Simulation summary

## polar o-HfO2 with 6.25% of the cations replaced by Si, Hf30Si2O64 SQS (one configuration), (111) film, in-plane strain -2% biaxial, single domain, long axis labelled 1, polarization axis labelled 3 with its sense taken from the fluorite parent
r²SCAN results
remark: not checked against measurements
elastic tensor component C11: 323 GPa
elastic tensor component C22: 406 GPa
elastic tensor component C33: 400 GPa
elastic tensor component C23: 147 GPa
elastic tensor component C13: 98 GPa
elastic tensor component C12: 141 GPa

## adsorbed Ta cluster of size n = 4 on Al(111), unreacted adsorbed state
r²SCAN+rVV10 results
remark: this method missed its lab check; rests on an intact structure that is metastable against reacting with the surface
energy of the heaped or upright form less the flat-lying form: 0.90 eV

## thermal ALD of Mo on Mo(110) from Mo(CH2CHCHCH2)3, then NH3, doses: 10 Pa for 2 s then 100 Pa for 10 s, with 5 s purges
a mean-field microkinetic model on r²SCAN+rVV10//rev-vdW-DF2 (worse than guessing on published processes) results
remark: this model missed its lab check; the precursor already loosens a ligand as it lands; the model has no sink for the precursor's carbon, so any that stays limits growth; no growth of Mo, with solid MoC favoured; that may be false, as this functional puts deposition too far uphill; not yet steady
net Mo deposition per ALD cycle at 100 °C: 0.00 atoms/nm²

## clean ruthenium (0001) surface, reaction Mo(MeCp)(CO)2(NO) → Mo(MeCp)(CO)(NO)* + CO* (Mo(MeCp)(CO)2(NO) = dicarbonyl(methylcyclopentadienyl)(nitrosyl)molybdenum), lateral cell area: 1.01 nm²
rev-vdW-DF2//r²SCAN+rVV10 results
remark: r2SCAN+rVV10 missed its lab check on barriers; a structure isn't fully relaxed
barrier height measured from the adsorbed state: 0.50 eV
TS energy relative to separated reactants: -3.79 eV

## pre-reactive complex in the gas-phase reaction of Al(CH3)3 with Si(NH2)(OSiH3)3 to give Al(CH3)2(NH2) and Si(CH3)(OSiH3)3, singlet; second reactant: a molecular model of an amino group on oxide; surface modeled: silicon oxynitride
PW6B95-D3(BJ)//ωB97X-D3(BJ) results
remark: not checked against measurements
ΔH(298 K) relative to separated reactants: -94.1 kJ/mol

## gas-phase reaction Al(acac)Cl2 → AlCl2 + acac, acac: acetylacetonate
optB88-vdW//PBE0-D3(BJ) results
remark: not checked against measurements
enthalpy change for the reaction at 298 K: 557.9 kJ/mol

## underdense amorphous InGaZnO4 of density 5.53 g/cm³, O atom (bonded to 1 In, 1 Ga and 1 Zn; 3.24 Å from the defect) at interstitial H (charge -1; as a hydroxyl; nearest metals Ga at 2.4 Å, Ga at 2.5 Å, Zn at 2.5 Å, Zn at 2.7 Å and In at 2.9 Å)
r²SCAN results
remark: not checked against measurements; a learned potential made the glass; metals trap two of the electrons, and in HSE06 such forms are almost never as stable as charge +1; includes a lasting rearrangement of the glass; without the cell's charged background, about 0.2 eV higher per unit of positive charge; with the core hole its sign may differ
initial-state chemical shift of the O 1s binding energy from its mean in the defect-free film: 0.20 eV
ΔEB(O 1s, initial state) with respect to the same site in the defect-free cell: 0.41 eV

## m-HfO2, Ta-for-Hf substitution (TaHf), M_tot = 1 μ_B at q = 0, M_tot = 2 μ_B at q = -1
r²SCAN results
remark: such barriers missed their lab check, and real ones can be far lower
classical electron capture barrier at charge 0 from the configuration coordinate diagram: 0.06 eV

## α-Al2O3, Sb-for-Al substitution (SbAl), charge state 0
r²SCAN results
mean QTAIM charge q(O) of 3 atoms 2.1 Å from the centre of the defect: -1.60 e
mean QTAIM charge q(O) of 3 atoms 2.2 Å from the centre of the defect: -1.60 e
mean QTAIM charge q(Al) of 4 atoms 2.9 Å from the centre of the defect: 2.51 e
mean QTAIM charge q(O) of 3 atoms 3.1 Å from the centre of the defect: -1.68 e
mean QTAIM charge q(O) of 2 atoms 3.2 Å from the centre of the defect: -1.67 e
mean QTAIM charge q(O) of 3 atoms 4.2 Å from the centre of the defect: -1.67 e

## aqueous equilibrium [HfF6]²⁻ + F⁻ ⇌ [HfF7]³⁻
ωB97M-V/SMD//B3LYP-D4 with 12 explicit outer waters results
remark: this method missed its lab check; the method's mean absolute error on like measurements is 1.8 log units
log10 K_assoc at T = 25 °C: -2.8
standard molar Gibbs energy of reaction at 25 °C: 15.8 kJ/mol

## gas-phase reaction Mo(OEt)5 → Mo(OH)(OEt)4 + C2H4
r²SCAN-D4//PBE0-D3(BJ) results
remark: not checked against measurements
one-step enthalpic barrier at 298 K: 223.7 kJ/mol

## amorphous Si3N4, surface groups: 4.3 NH2/nm² + 4.3 NH/nm², reaction [C4H11O3Si]* + Ru(tmm)(CO)3 → [C4H11O3Si]Ru(tmm)(CO)2* + CO (Ru(tmm)(CO)3 = tricarbonyl(trimethylenemethane)ruthenium) at a full inhibitor layer of butyltrihydroxysilane (bound by Si(nBu)(OH)3 + NH2* → SiC4H11O3* + NH3; 3.4 per nm²), 1.16 nm² periodic slab, gas held at 10 Pa
transition-state theory on rev-vdW-DF2//r²SCAN+rVV10 results
remark: not checked against measurements; its edge-sharing tetrahedra may be unusually reactive; one patch of a glass that a learned potential made; the slab has a lower form; with estimated vibrations
log10 of the net turnover frequency in s⁻¹ at 150 °C, neglecting competing reactions: -21.0
log10 of the net turnover frequency in s⁻¹ at 250 °C, neglecting competing reactions: -17.0
log10 of the net turnover frequency in s⁻¹ at 350 °C, neglecting competing reactions: -14.3

## the gas-phase dissociative ionization e⁻ + WH2F → WHF⁺ + H + 2 e⁻
ωB97M-V//ωB97X-D3(BJ) results
remark: not checked against measurements
thermodynamic threshold (T = 0 K): 11.33 eV

## Ti–Ba pair (neutral atoms, isolated), for the lowest state found, signed by the polarity of the barium end
scalar-relativistic r²SCAN results
dipole at 2.2 Å internuclear separation: 4.18 D
dipole at 2.4 Å internuclear separation: 4.05 D
dipole at 2.6 Å internuclear separation: 5.05 D

## Cl⁻ formation from gaseous CClBr2I by electron-induced ion-pair dissociation, leaving CBr2I⁺
r²SCAN-D4//ωB97X-D3(BJ) results
remark: not checked against measurements
thermodynamic threshold (T = 0 K): 6.77 eV

## CH3NHCH2/W(110) adsorption system
rev-vdW-DF2 results
remark: this method missed its lab check
formation energy relative to CH4(g), NH3(g) and H2(g): 0.48 eV

## Si–O bond cleavage in Si(OSiH3)2(OH)-OH (a cluster model of SiO2) by HF in aqueous solution, with 3 extra explicit water molecules and 1 M etchant, via an associative route
ωB97M-V/SMD//B3LYP-D4 results
remark: this method missed its lab check
product complex (PC) electronic energy relative to infinitely separated reactants: -55.6 kJ/mol

## amorphous SiO2 with 4.1×10¹⁴ OH/cm², HfCl4 adsorbed on a full inhibitor layer of butanoic acid (bound by nPrCOOH + OH* → C4H7O2* + H2O; 3.4 per nm²), 1.45 nm² periodic slab, gas held at 10 Pa
transition-state theory on HSE06-D3(BJ)//r²SCAN+rVV10 results
remark: not checked against measurements; one patch of a glass that a learned potential made; the slab has a lower form; with estimated vibrations
lg θeq for molecular adsorption at 250 °C, with no reactions considered: 0.0

## cubic GaAs, O-for-As substitution (OAs), net charge +1 per defect, number density 1 x 10^20/cm^3, scattering by free charge carriers excluded
r²SCAN + T-matrix and Boltzmann transport results
remark: this method missed its lab check on dopants that give free carriers; the defect's scattering is probably a little low
average phonon-defect scattering rate at 0.5 THz due to force-constant changes only: 0.085 ns⁻¹
average phonon-defect scattering rate at 1 THz due to force-constant changes only: 2.1 ns⁻¹
average phonon-defect scattering rate at 1.5 THz due to force-constant changes only: 33 ns⁻¹
average phonon-defect scattering rate at 2 THz due to force-constant changes only: 48 ns⁻¹
average phonon-defect scattering rate at 3 THz due to force-constant changes only: 71 ns⁻¹
average phonon-defect scattering rate at 4 THz due to force-constant changes only: 37 ns⁻¹

## amorphous In-Ga-Zn-O (In:Ga:Zn = 2:1:2), 13 O atoms (those within 4 Å of the defect) at an O vacancy (charge 0; the missing O was bonded to 2 In and 2 Zn; nearest metals Zn at 1.6 Å, Zn at 1.7 Å, In at 1.9 Å, In at 2.6 Å and Ga at 3.4 Å)
r²SCAN results
remark: not checked against measurements; a learned potential made the glass
mean O 1s binding energy shift in the initial-state approximation, relative to the same atoms without the defect: -0.07 eV

## H diffusion toward the bulk at the Rh(111) surface, θ_H = 14.2 nm⁻² (8 atoms/cell), least-bound atom, IS: lowest subsurface minimum at depth ≤ 2.15 Å, FS: lowest minimum at depth 2.15–4.3 Å, rest of the adlayer still adsorbed
r²SCAN+rVV10 on rescaled rev-vdW-DF2 geometries results
remark: not checked against measurements; the slab may have a lower magnetic state
overall energy barrier without zero-point correction: 0.50 eV

## an isolated pair of neutral O and Zn atoms, lowest electronic state found, relative to the separate atoms
scalar-relativistic LDA results
remark: not checked against measurements
interatomic potential at 1.5 Å: -2.296 eV
interatomic potential at 1.6 Å: -2.770 eV

## reaction EtCpH* → (EtCp)* + H* on Al/Ir-terminated IrAl(110), EtCpH: 1-ethylcyclopentadiene
harmonic transition-state theory on optB88-vdW//rev-vdW-DF2 results
remark: the same calculation in rev-vdW-DF2 missed its lab check on barriers
log10 k_fwd (s⁻¹) at 200 °C: 3.4
log10 k_fwd (s⁻¹) at 300 °C: 5.1
log10 k_fwd (s⁻¹) at 400 °C: 6.3
log10 kb (s⁻¹ per site, unit coverages) at 300 °C: 2.4
log10 of the reactive sticking probability at 300 °C: 0.0

## clean TiN(100), reaction [C5H7O2]* + Ru(dmbd)(CO)3 → [C5H7O2]Ru(dmbd)(CO)2* + CO (Ru(dmbd)(CO)3 = tricarbonyl(2,3-dimethylbutadiene)ruthenium) at a full inhibitor layer of acetylacetone (enol) (bound by Hacac → C5H7O2* + ½ H2; 3.4 per nm²), less one molecule per cell,, lateral cell area: 1.78 nm²
optB88-vdW//r²SCAN+rVV10 results
remark: not checked against measurements; from a constrained structure, not a true saddle
TS energy relative to separated reactants: 2.17 eV

## CH3CH2CH2CH3 on (010)-oriented NiSi with a mixed Ni/Si terminating layer (crystal axes chosen so that b < a < c)
rev-vdW-DF2 results
C–C bond length in the adsorbate: 1.52 Å

## amorphous HfO2 film with TiN(001) top and bottom electrodes and 5.2 × 10¹⁴ cm⁻² of extra oxygen, O atom (bonded to 1 Ti at 1.80 Å and 2 Hf at 2.10 to 2.50 Å; 2.8 Å from the defect's centre; 1.9 Å into the amorphous HfO2 from the electrode's outer plane) at O on N's site (in the electrode's outer plane) in a stack
r²SCAN results
remark: one small model of the interface; the stack has a lower, rebuilt form
Bader charge on O in the ground state: -1.19 e
number of screening electrons drawn onto the core-hole atom in states within roughly 1 eV of the Fermi energy: 0.00

## gas-phase dissociative ionization e⁻ + ZrCpMe → ZrMe + Cp⁺ + 2 e⁻
B2GP-PLYP-D3(BJ)//ωB97X-D3(BJ) results
remark: not checked against measurements; a ground state's spin is unsure; spin-contaminated
thermodynamic threshold (T = 0 K): 12.93 eV

## oxygen vacancy in amorphous In–Ga–Zn–O (In:Ga:Zn = 2:3:1), EF at the CBM, referenced to ½O2
HSE06 (relaxed in HSE06) results
remark: a learned potential made the glass; not checked against measurements
spread (σ) between samples of the lowest formation energy plus long-range migration barrier, charge +2: 0.14 eV

## CuAl (C2/m), unit cell angle β = 125°
PBEsol + defect scattering theory results
remark: not checked against measurements; this defect holds the excess only below a site fraction of about 3e-03 at 400 °C
residual resistivity per at.% of excess Al (dilute limit, with Cu vacancy as the compensating defect, at the 4i Cu site whose nearest neighbor is Al at 2.49 Å): 5.32 μΩ cm

## AlN(0001), with NH2 on three in four of the top Al atoms and NH3 on the rest, reaction MoO2Br2 → MoO2Br2* (in which the surface's N-H bond parts), 1.00 nm² cell
r²SCAN+rVV10 results
remark: not checked against measurements; the polar slab has an unscreened field
adsorbed-product state energy with respect to the isolated reactants (with annealing of the surface): -0.76 eV

## aqueous oxidation of the Si-Si bond of Si(SiH3)2(OH)-SiH3 (a cluster model of silicon) by H2O2 with F⁻, extra explicit H2O: 3, etchant: 1 M and preassociated, oxidation: multistep
LC-ωPBE-D3(BJ)/SMD//B3LYP-D4 results
remark: this method missed its lab check; the change with temperature is unreliable
per-bond log10 TST rate (rate in s⁻¹) for 1 M preassociated etchant at T = 80 °C: -3.2

## NH2- and H-passivated Si(100)-2×1 (one of each per dimer, NH2 lining one side of the row and H the other), C atom (in C2H4O2; bonded to 2 O and C, and to Si of the surface) of reacted acetic acid (inserted into a surface Si-Si bond), surface coverage 0.85 nm⁻²
r²SCAN ΔSCF on r²SCAN+rVV10 geometries results
remark: not checked against measurements; other products may be lower
C 1s core-level shift (CLS) from the line of C with bonds to 2 O and to C in gas-phase AcOH: -3.91 eV
initial-state contribution to the C 1s core-level shift relative to C bonded to 2 O and C in gas-phase AcOH: -0.80 eV
relaxation contribution to the C 1s chemical shift, referenced to carbon bonded to 2 O and one C in the free AcOH molecule: -3.11 eV